Calculated properties

compound, symmetry, theory, remark, DD-r2SCANH minimum direct gap minus fundamental gap [eV]
TiHfCa2O6, R3, DD-r²SCANH with spin-orbit coupling, -, 0.04
Cd12Hg5GeSe6S12, P1, DD-r²SCANH with spin-orbit coupling, -, 0.15
B-type Dy2O3, -, DD-r²SCANH, 4f levels left out, 0.19
zinc-blende CdTe, F-43m, DD-r²SCANH with spin-orbit coupling, -, 0.00
Sn2(AsO4)(PO4)(OH)2·2H2O, P1, DD-r²SCANH with spin-orbit coupling, -, 0.01
ordered Hg0.5Zn0.5Se, I-42d, DD-r²SCANH with spin-orbit coupling, -, 0.00
MgCaRb2F6, P4/mbm, DD-r²SCANH with spin-orbit coupling, -, 0.00
Ba3BO3P, P63/mmc, DD-r²SCANH with spin-orbit coupling, -, 0.19